Computed values

According to rev-vdW-DF2, SiCl2F* → SiClF* + Cl* on the Mo/Si-terminated (110) surface of tetragonal MoSi2 (remark: not checked against measurements) has a reaction energy relative to isolated adsorbed species, without coadsorbate interactions of -0.10 eV.
At the rev-vdW-DF2//r²SCAN+rVV10 level, the reaction O-H* + O-In(NMe2)2* → (O)2In(NMe2)* + HNMe2 (later ligand exchange; following O-H* + In(NMe2)3 → O-In(NMe2)2* + HNMe2; the grafted In is bonded to two O of the surface) on hydroxylated bixbyite In2O3(111) surface with a bridging OH density of 3.4 nm⁻² (in-plane supercell area 1.78 nm²) (remark: not checked against measurements; other bonds change too) shows a reaction energy with products at infinite separation of 1.87 eV and an E_des of the gaseous product of 1.93 eV.
According to ωB97M-V//r²SCAN+rVV10, the etch step (*Cl)(*SH)2ZnCl → the surface without it + ZnCl2(g) (ZnCl2 leaving; once the site has reacted with 2 HCl) on zinc-blende-structure ZnS(110), clean (1.22 nm² slab cell) (remark: not checked against measurements) has a ΔE_rxn (to separated products) of 1.13 eV.
At the rev-vdW-DF2 on r²SCAN+rVV10 geometries level, the reaction Si-O + NH3 → Si-NH2 + H-O of one molecule with one Si-O bond in a-CaMgSi2O6 (site-averaged over 3 representative bonds) (remark: the same calculation in r2SCAN+rVV10 missed its lab check on reaction energies; a learned potential made the glass; the search is unsure in glasses with a metal; at some sites it includes a lasting rearrangement of the glass) shows a reaction energy relative to the gas-phase molecule and the pristine glass (negative = exothermic) of 1.13 eV.